Simulation summary

HgZn5S4Te2 in R3, strained +1.5% in shear between [11-20] and [0001]; HSE06 hybrid DFT; theoretical VBM–CBM gap: 1.5 eV
LaAgZn2 in Fm-3m; HSEsol+SOC; theoretical VBM–CBM gap: 0.0 eV
ZrSHCl in R3m, ε_[1-100] = -1.2%, uniaxial; DFT-LDA; theoretical VBM–CBM gap: 2.0 eV
ordered AlP0.5Sb0.5 in R3m, at a pressure of 2 GPa; HSE06 hybrid DFT; theoretical VBM–CBM gap: 0.9 eV
Sb4O2S2TeSe in Cm, ε_[010] = -2%, uniaxial; HSE06+D3(BJ); theoretical VBM–CBM gap: 1.1 eV
Fe3GaAl2 in P4/mmm, -1.2% (001) biaxial strain; HSE06 hybrid DFT; theoretical VBM–CBM gap: 0.0 eV
CsAgCaTe2 in I-4m2; HSE06 hybrid DFT; theoretical VBM–CBM gap: 2.6 eV
BaGa2O4 in P6322; mBJ; theoretical VBM–CBM gap: 5.4 eV
AlAsO4 in Cmmm; r2SCAN meta-GGA; theoretical VBM–CBM gap: 2.2 eV
Pt5Sn in C2/m; HSE06 hybrid DFT; theoretical VBM–CBM gap: 0.0 eV
BaSeI in Immm; evGW0@PBEsol; theoretical VBM–CBM gap: 3.9 eV
SrAuZn3 in I4mm; HSE06 hybrid DFT; theoretical VBM–CBM gap: 0.0 eV
HfV2WO10 in P4; r2SCAN0; theoretical VBM–CBM gap: 3.6 eV
ordered In0.75Ga0.25N in P-4m2; HSE06 hybrid DFT; theoretical VBM–CBM gap: 0.7 eV
Mg4SSe2Te in Pmm2; DFT (PBEsol); theoretical VBM–CBM gap: 1.7 eV
CaPbF4 in P4/mmm; r2SCAN+SOC; theoretical VBM–CBM gap: 4.5 eV